First-principles data

crystal & space group & case & method & remark & result \\
\hline
Li-Cd-Cu compound Li$_5$CdCu$_4$ & Cmmm & - & HSE06 hybrid DFT & - & softest optical mode frequency at q = 0 (negative if unstable) 54.57 cm^-1 \\
calcium lutetium sulfide (Ca$_2$LuS$_3$) & P$\bar{3}$m1 & - & PET-OMat-S (machine-learned potential) & - & atomic volume 21.8 Å³ per atom \\
CuAuCdSnTe$_4$ & I$\bar{4}$ & - & HSE06 hybrid DFT & - & atomic volume 31.7 Å³ per atom \\
niobium molybdenum aluminum carbide (Nb$_3$MoAl$_2$C$_2$) & P3m1 & - & r2SCAN+SOC & - & atomic volume 14.2 Å³ per atom \\
strontium silver phosphide (SrAgP) & P$\bar{6}$m2 & - & r2SCAN meta-GGA & - & formation enthalpy -0.84 eV/atom \\
gallium bismuth antimonide (Ga$_2$BiSb) & P$\bar{4}$m2 & - & LAK & doubtful: it includes the strain energy of another functional's geometry & alloy formation enthalpy from the F$\bar{4}$3m parent compounds GaSb and GaBi 6.941 meV per atom \\
sodium lithium magnesium sulfide (NaLiMgS$_2$) & I$\bar{4}$m2 & - & DFT-LDA & - & reciprocal of the direction-averaged inverse hole effective mass 0.941 m0 \\
RbK2H2F & I4/mmm & -0.75% biaxial strain in the (001) plane & r2SCAN meta-GGA & - & strain energy 0.395 meV per atom; avg. in-plane stress (+ = tension) -0.383 GPa \\
Ni-Au-Ga compound Ni$_2$AuGa & Fm$\bar{3}$m & - & HSE06 hybrid DFT & - & atomic volume 13.0 Å³ per atom \\
barium strontium niobium oxide (Ba$_3$SrNb$_2$O$_9$) & P$\bar{3}$m1 & (0001) in-plane biaxial strain of +2.4% & r2SCAN meta-GGA & - & softest optical mode frequency at q = 0 (negative if unstable) -91.07 cm^-1; direction-averaged optical dielectric constant 4.261; isotropically averaged refractive index n(λ → ∞) 2.064; optical birefringence (extraordinary minus ordinary) -0.079 \\
copper germanium telluride & Imm2 & [001] axis strained uniaxially by -0.75% & DFT (PBEsol) & - & average DOS within approximately ±0.2 eV of the Fermi level 0.180 states/eV per atom; strain energy 0.186 meV per atom; uniaxial stress σ (positive in tension) -0.278 GPa \\
Hf-Rh-Cu compound Hf$_3$Rh$_2$Cu & P4/mmm & - & HSE06 hybrid DFT & - & atomic volume 17.2 Å³ per atom \\